Simulation summary

| Crystal | Space group | Case | Method | Shortest bond length of Bi at the dislocation core in the 0 charge state [Å] | Löwdin Q(Bi), core site, charge state 0 [e] | Lowest-energy site to core center distance (q = 0) [Å] | Excess Voronoi cell volume in the defect-free core at its preferred segregation site (charge state 0) [%] |
|---|---|---|---|---|---|---|---|
| InP | F-43m, no. 216 | Bi substituting for P at the P core of a 90° Shockley partial, Burgers vector 1/6⟨112⟩, line along ⟨110⟩, glide plane (111), core structure: glide set, with the double-period reconstruction, one defect per 16.7 Å of line | r2SCAN meta-GGA | 2.64 | 0.18 | 0.6 | -4.6 |